First-principles data

formula  symmetry  case  theory  remark  static k value  observed
PtPdBa2H8  C2/m, monoclinic  -  DFT (PBEsol)  -  12.2  -
AgCa2LiBr6  R3, rhombohedral  on the lattice of LiCa2AgCl6  DFT (r2SCAN)  -  6.7  -
BiBa2I  R-3m, rhombohedral  -  DFT (PBEsol)  doubtful  15.0  -
TlHfS2Cl  P21/m  -  DFT (PBEsol)  doubtful  24.4  -
Ba2WO5  Pnma  +3% uniaxial strain along [001]  DFT (r2SCAN)  -  61.5  -
BeCs4Sb2  R-3m, rhombohedral  on the lattice of Cs4BeAs2  DFT (r2SCAN)  -  7.1  -
GaHBr  C2/m  -  DFT (PBEsol)  -  20.8  -
Bi3Cs3Te2SSe3  Cm, monoclinic  -  DFT (PBEsol)  doubtful  32.8  -
Mg5SSe4  Immm, orthorhombic  -  DFT (r2SCAN)  -  17.4  -
ZnAgPO4  I-4, tetragonal  -1.6% biaxial strain in the (001) plane  PBEsol+U  -  7.0  -
Ca4RbKCs2Sb4  I4mm, tetragonal  -1.5% uniaxial strain along [100], other dimensions held  DFT (r2SCAN)  -  10.8  -
Ba2LaTaO6  C2/m  -  r²SCAN+D3(BJ)  -  36.2  Ba(La0.5Ta0.5)O3 (alloy): static permittivity 37 (ceramic, microwave frequency)